| Formula | Space group | Case | Theory | Result |
|---|---|---|---|---|
| BiPO4 | P21/m | at 300 K | DFT (r2SCAN) | cubic-to-harmonic force ratio in percent at classical thermal displacements 13; % of heat-carrying phonon scattering from 4ph processes 15; percentage of lattice thermal conductivity from wave-like tunnelling 7 |
| manganese selenite (MnSeO<sub>3</sub>) | #14 | - | r²SCAN+U and HSE06 | ion-clamped dielectric constant 3.18; ionic contribution to the dielectric constant 5.35; refractive index 1.78; refractive index anisotropy (Δn) 0.058; reflectivity below the band gap 0.079; high-frequency polarizability α<sub>∞</sub> 7.53 Å³ per formula unit |
| CaBiGaB2O7 | Cmm2 | electrons | HSE06 with spin–orbit coupling | peak τ-scaled power factor σS²/τ at 300 K 5.7 ×10¹⁰ W/(m K² s); peak τ-scaled power factor σS²/τ at 600 K 9.3 ×10¹⁰ W/(m K² s); peak τ-scaled power factor σS²/τ at 900 K 9.0 ×10¹⁰ W/(m K² s) |
| Pb<sub>3</sub>Zn<sub>3</sub>WO<sub>14</sub>P<sub>2</sub> | #150 | - | DFT (r2SCAN) | static dielectric constant 22 |